{"compound": "InP (F-43m) with C on 3.12% of the P sites (6.1×10²⁰ cm⁻³)", "system": "periodic array of neutral dopants, at the undoped r2SCAN+rVV10 lattice, site symmetry -43m", "method": "r²SCAN", "remark": "not checked against measurements", "average bond length around C [Å]": 2.224, "C offset from the regular lattice position [Å]": 0.00, "mean bond distance between the atom to be replaced and its first neighbours in the perfect host crystal [Å]": 2.549}
{"compound": "SiGe (F-43m) with C on 6.25% of the Si sites (1.5×10²¹ cm⁻³)", "system": "ordered alloy, periodic array of neutral dopants, at the undoped r2SCAN lattice, site symmetry -43m", "method": "r²SCAN", "remark": "not checked against measurements", "average bond length around C [Å]": 2.110, "C offset from the regular lattice position [Å]": 0.00, "mean bond distance between the atom to be replaced and its first neighbours in the perfect host crystal [Å]": 2.402}